Simulation summary

Formula; Symmetry; System; Method; Result
BiO4Sc; Cmmm, orthorhombic; -; DFT (r2SCAN); atomic volume 12.9 Å³ per atom
Au2GeSe4Sr; I222, orthorhombic; -; r²SCAN+rVV10; net magnetization 0.00 μB per atom
CsRbSn2O3; R-3m; -; HSE06+D3; net magnetization 0.00 μB per atom
Zr3InN; Cmcm; -; DFT (r2SCAN); "minimum plasma energy ħω_p over all directions 1.93 eV; ħω_p (largest principal component) 5.02 eV; a-axis plasma energy ħω_p 5.02 eV; b-axis plasma frequency 1.93 eV; c-axis plasma frequency 2.97 eV; rms group velocity of electrons at the Fermi energy 4.34 10⁵ m/s"
Al8Mg8N8O7Se; P1, triclinic; -; hybrid DFT (HSE06); net magnetization 0.00 μB per atom
C15b GdMgNi4(100) slab; -; slab: large; DFT (r2SCAN); "C adsorption energy (r2SCAN) 1.94 eV; O adsorption energy (r2SCAN) -1.34 eV; E_ads(C) − E_ads(O) (r2SCAN) 3.282 eV"
GeMoZr; Pnma, orthorhombic; -; DFT (r2SCAN); formation energy -0.65 eV atom⁻¹
Fe2Mn5; C2/m, monoclinic; -; DFT (r2SCAN); atomic volume 13.3 Å³ per atom
Ba8ZnNi7F32; P1; -; r²SCAN+U; "shear modulus G 30 GPa; Young modulus 78 GPa"
Ba3CaO4; Amm2; -; DFT (r2SCAN); atomic volume 20.1 Å³ per atom
Ti5Sn5O14; P1; -; DFT (PBEsol); bulk modulus 58 GPa
Ag4CdMg8; I4/mmm, tetragonal; -; DFT (r2SCAN); formation energy -0.08 eV atom⁻¹
CuPb3Zr5; P63/mcm, hexagonal; -; DFT (r2SCAN); atomic volume 21.9 Å³ per atom
La3Ni2Sn3; Cmcm, orthorhombic; -; DFT (r2SCAN); bulk modulus 70 GPa
pyrite-type MgO2; -; lithium on the magnesium site (LiMg); r²SCAN, against HSE06's band edges; "acceptor CTL w.r.t. VBM 2.18 eV; ionization energy of the deepest defect level, measured from the nearer band edge 2.18 eV; defect luminescence band maximum 2.70 eV; classical carrier capture barrier ΔEb 1.23 eV"
Bi4S9Sb2; C2/c, monoclinic; -; hybrid DFT (HSE06); theoretical bandgap 1.93 eV
LiAg4Sb; Cmmm; -; DFT (r2SCAN); "shear modulus G 23 GPa; Young modulus 64 GPa"
AgCd2GaS4; I-42m, tetragonal; -; r²SCAN+rVV10; formation energy -0.70 eV atom⁻¹
TaPd2Cu; Pmmn; (001) surface, slab: large; RPBE; "RPBE-calculated hydrogen adsorption energy ΔE_H* -0.18 eV; RPBE-calculated adsorption energy E_ads for OH -0.75 eV; energy of adsorption of H minus that of OH using the Hammer–Hansen–Nørskov revised PBE (RPBE) functional 0.56 eV"
Pd7ScSi2(101) slab; I4/mmm, tetragonal; -; DFT (r2SCAN); surface energy 1.62 J m-2
Zr2CTe; R3m; -; DFT (r2SCAN); "elongation of the Wulff shape 1; flatness of the equilibrium crystal shape 1.448; Wulff area fraction of the main facet family 33 %; surface energy weighted by Wulff facet area fractions 1.28 J m-2; 5 nm particle formation energy -0.842 eV atom⁻¹; equilibrium crystal shape (ECS) sphericity Ψ 0.92"
Ag3Hg2In3Te8; P-4, tetragonal; neutral vacancy on the tellurium sublattice (VTe); r²SCAN+rVV10; total magnetic moment change ΔM upon vacancy formation 0.00 Bohr magnetons
HgRh2S4; Fd-3m, cubic; -; hybrid DFT (HSE06); theoretical bandgap 1.69 eV
Mn3Pd7(510) slab; C2/m, monoclinic; -; DFT (r2SCAN); r2SCAN E_ads(H2S, molecular) -0.53 eV
glaserite-type K3O8ScV2; -; -; DFT (r2SCAN); theoretical bandgap 3.52 eV
GaO6TlZn3; R3m, rhombohedral; -; DFT (r2SCAN); bulk modulus 158 GPa
Ag2Al2S3Se; C2, monoclinic; phosphorus on the sulfur site (PS); the study of a defect (r²SCAN, against HSE06's band edges); defect formation energy E_f (EF at midgap, most favorable chemical potentials) 1.06 eV
Ag2HgGeTe4; I-4; -; hybrid DFT (HSE06); theoretical minimum direct band gap 0.55 eV
KNa2AsO4; I-42m; -; DFT (r2SCAN); formation energy -1.89 eV atom⁻¹
Co2HoSi2(104) slab; I4/mmm, tetragonal; spin-unpolarized; DFT (r2SCAN); surface energy 2.04 J m-2
Co8Fe4Ga3Si; Pm-3m, cubic; -; DFT (r2SCAN); bulk modulus 215 GPa
Co2Ge2Nd; I4/mmm, tetragonal; -; DFT (r2SCAN); "crystallographic density Dx 8.13 g cm⁻³; ΔE vs. competing phases -36 meV atom⁻¹; total density of states (TDOS) at EF 0.54 per eV per atom"